compound & system & theory & remark & result \\
\hline
polar orthorhombic ZrO$_2$ (space group 29) with cation-site Sr at 3.12% and compensating O vacancies on 1.56% of the O sublattice & in-plane lattice fixed to the polar phase's (001) plane at +3% biaxial strain, most stable orientation of this phase, one Zr$_{31}$SrO$_{63}$ special quasirandom structure & r2SCAN & not checked against measurements & calculated energy gap (counting any defect levels) 4.0 eV \\
the gas-phase dissociation GeH(SiH3)⁻ → GeH + SiH3⁻ & - & ωB97M-V//ωB97X-D3(BJ) & not checked against measurements & E$_{diss}$ at 0 K 2.51 eV \\
silicon-I & Ge at a substitutional site adjacent to the C interstitial, charge -1, Cs symmetry, local vibrational mode: the 2nd highest of 2 & r2SCAN & - & harmonic wavenumber ν̃ 866 cm⁻¹; vibrational wavenumber in the harmonic approximation using a cell with 64 sites and a single k point 857 cm⁻¹; vibrational frequency in the harmonic approximation with the defect's C labelled as ¹³C rather than ¹²C 841 cm⁻¹; ω$_{harm}$ (²⁸Si → ³⁰Si at one Si 1.76 Å from defect C) 860 cm⁻¹ \\
α-cristobalite SiO$_2$(101) surface with a coverage of 4.9 F/nm² & etch step (*O)2SiF2 + H2O(g) → (*O)SiF2(OH) + *OH (H2O breaking the Si-O back bond; once the site has reacted with 1 HF), supercell cross-section 1.63 nm² & r2SCAN+rVV10 & this method missed its lab check on barriers; a lower path may exist & activation energy E$_a$ with respect to the adsorbed reactant state 1.14 eV; transition-state energy relative to the separated reactants 0.82 eV; reverse barrier height 0.89 eV; overall energy barrier (largest rise from any state to a later one) 1.14 eV \\
one H2O molecule on free-standing monolayer h-BN with a ten-atom hole (two fused rings) whose 8 rim atoms each carry one H & at the saddle point for crossing the sheet, with one of the relaxed defect's two inequivalent sides defined as upper & r2SCAN+rVV10 & the molecule can also react with the sheet & highest harmonic vibrational frequency of the guest (sheet fixed) 3883 cm⁻¹; frozen-sheet ν̃_harm of the 2nd highest guest mode 3793 cm⁻¹; 3rd highest harmonic wavenumber of the guest with the sheet frozen 1614 cm⁻¹; adsorbate harmonic frequency with the sheet frozen (4th highest mode) 304 cm⁻¹; adsorbate harmonic frequency with the sheet frozen (5th highest mode) 197 cm⁻¹; adsorbate harmonic frequency with the sheet frozen (6th highest mode) 158 cm⁻¹ \\
cyclo[C(CH$_2$CH$_3$)(O)CHCHCHCHCH]_ad + O_ad → cyclo[C(CH$_2$CH$_3$)(O)CHCCHCHCH]_ad + OH_ad on the (0001) surface of Ru & - & optB88-vdW//rev-vdW-DF2 & the same calculation in rev-vdW-DF2 missed its lab check & activation barrier from reactants adsorbed at infinite separation 1.79 eV \\
gaseous TaI5 & name: tantalum pentaiodide & binary-encounter-Bethe (BEB) theory on Hartree-Fock orbitals with an ωB97M-V threshold & not checked against measurements; its ionization threshold is unsure; Hartree-Fock's electronic state may differ from DFT's & electron-impact TICS at 70 eV 29.1 Å²; electron-impact TICS at 100 eV 26.6 Å²; electron-impact TICS at 200 eV 19.4 Å²; electron-impact TICS at 500 eV 10.6 Å²; electron-impact TICS at 1000 eV 6.28 Å² \\
gas-phase ion-pair formation e⁻ + Cu(OH)(Me-amd) → Cu(OH)⁻ + Me-amd⁺ (rearranged) + e⁻ & Me-amd: N,N'-dimethylacetamidinato & B2GP-PLYP-D3(BJ)//ωB97X-D3(BJ) & not checked against measurements & 0 K thermochemical threshold energy 9.38 eV \\
clean (100)-oriented TiN surface & MoF6 adsorbed on a full inhibitor layer of pyridine (bound by pyridine → C5H4N* + ½ H2; 4.5 per nm²), cell footprint 1.78 nm², gas pressure set to 10 Pa & transition-state theory on r2SCAN+rVV10 & not checked against measurements; each molecule is taken to wait as the bound ion; its electronic state is in doubt; the adsorbed precursor is ionized, so this holds only at about one per cell; with estimated vibrations & base-10 logarithm of the equilibrium fractional coverage of the intact adsorbate at 400 °C, without reactions 0.0 \\
gas-phase formation of SiHCl$_3$ and SiH$_3$SiH$_2$Cl from SiCl$_4$ and Si$_2$H$_6$ via ligand exchange & - & CCSD(T)//ωB97X-D3(BJ) & not checked against measurements & enthalpy barrier at 298 K with respect to the free reactants on the singlet potential energy surface 188.7 kJ mol⁻¹ \\
amorphous Si3N4 with 4.3 NH2 and 4.3 NH per nm² & H2O adsorbed on a full inhibitor layer of trichloro(propyl)silane (bound by Si(nPr)Cl3 + H* → SiC3H7Cl2* + HCl; 2.6 per nm²), 1.16 nm² cell, gas at 10 Pa & transition-state theory on rev-vdW-DF2//r2SCAN+rVV10 & r2SCAN+rVV10 missed its lab check on layers' densities and losses; one patch of a glass that a learned potential made; the slab has a lower form & base-10 logarithm of the equilibrium fractional coverage of the intact adsorbate at 250 °C, without reactions -8.4 \\
reaction of OH⁻ with GeH(GeH$_3$)$_2$-H (a germanium cluster model) in water that breaks the Ge–H bond & 1 M etchant, 2 more waters treated explicitly, associative channel & r2SCAN-D4/SMD//B3LYP-D4 & this method missed its lab check; the change with temperature is unreliable; rough, as its top isn't a saddle; ωB97M-V's barriers for Ge and SiGe are far above those from measured etch rates & log10 of the Eyring rate constant per bond (s⁻¹) at 80 °C and 1 M etchant -4.8 \\